First-principles data

Si(100)-(2×1), with one H on each dimer atom, reaction Si-H* + Si(OEt)4 → Si-Si(OEt)3* + EtOH (ligand exchange on a hydrogen-ended surface), 1.18 nm² cell
functional: HSE06-D3(BJ)//r2SCAN+rVV10
remark: not checked against measurements
adsorption energy before reaction (negative if bound): -0.71 eV
E_rxn (separated products vs. separated reactants): 0.40 eV
reaction energy for the lowest-energy site found, between separated reactants and separated products: 0.33 eV
reaction energy excluding product desorption (separated reactants to adsorbed products): 0.05 eV
E_des of the gaseous product: 0.35 eV